Computed values

Q: What does r²SCAN0 give for P incorporated on the S sublattice (P_S) (site 4 of 4) in ordered W0.75Mo0.25SSe0.5Te0.5 in P3m1 (substituted fraction x = 1/16) (remark: doubtful)?
A: The total magnetization of the cell is 0.500 Bohr magnetons and the largest single-site spin moment (m_max) is 0.074 Bohr magnetons.

Q: What does r²SCAN+D3(BJ) give for V substituting for In in chalcopyrite CuInS2 in I-42d (1 in 8)?
A: The total magnetization of the cell is 2 Bohr magnetons and the largest single-site spin moment (m_max) is 1.811 Bohr magnetons.

Task: estimate the r²SCAN result for Hg incorporated on the In sublattice (Hg_In) (site 2 of 2) in CsYIn2Cl6 in R3 (substituted fraction x = 1/6).
Answer: total magnetization of the cell 1 Bohr magnetons and largest single-site spin moment (m_max) 0.395 Bohr magnetons

Task: estimate the r²SCAN+rVV10 result for Ru substituting for Rh in TiVRhGa in F-43m (1 in 8).
Answer: total magnetization of the cell 23 Bohr magnetons and largest single-site spin moment (m_max) 2.394 Bohr magnetons